First-principles data

Calculations on H at an interstitial site (H_i) in InLaSrO4 (space group Pca21) (under the most favorable growth conditions for the defect) with r2SCAN with HSE06 band edges yield a formation energy ΔEf with the Fermi level at the center of the bandgap of 0.70 eV.
With r2SCAN with HSE06 band edges, we obtain for a F dopant on an O site (F_O) in V2MgAg2BaO8 (space group P-3) (Wyckoff position 2d (1/3, 2/3, 0.98), in equilibrium with the host's decomposition products) (remark: further charges may be stable) a formation energy ΔEf with the Fermi level at the center of the bandgap of 1.39 eV.
Calculations on a Si dopant on an Al site (SiAl) in Al2Ca3As4 (space group C2/c) (under the most favorable growth conditions for the defect) with r2SCAN with HSE06 band edges yield a formation energy ΔEf with the Fermi level at the center of the bandgap of 0.93 eV.
Calculations on an O dopant on a N site (ON) in C17H16N2 (space group P-1) (2i site at (0.17, 0.87, 0.19), in equilibrium with the host's decomposition products) with r2SCAN+rVV10 with HSE06 band edges yield a formation energy ΔEf with the Fermi level at the center of the bandgap of 0.98 eV.
With r2SCAN with HSE06 band edges, we obtain for interstitial O in GaAl3O6 (space group R-3) (in the growth that favours it most) (remark: further charges may be stable) a formation energy ΔEf with the Fermi level at the center of the bandgap of 4.92 eV.
Calculations on an As dopant on a Ge site (AsGe) in Ge3N4 (space group P31c) (6c site (0.08, 0.51, 0), in equilibrium with the host's decomposition products) with r2SCAN with HSE06 band edges (remark: further charges may be stable) yield a formation energy ΔEf with the Fermi level at the center of the bandgap of 1.77 eV.
With r2SCAN+rVV10 with HSE06 band edges, we obtain for antisite Au on the Sr sublattice (AuSr) in Au2SrS2 (space group I41/amd) (under the most favorable growth conditions for the defect) a formation energy ΔEf with the Fermi level at the center of the bandgap of 0.84 eV.
With r2SCAN+rVV10 with HSE06 band edges, we obtain for a Cr dopant on an In site (CrIn) in zinc-blende InP (under the most favorable growth conditions for the defect) a formation energy ΔEf with the Fermi level at the center of the bandgap of 1.60 eV.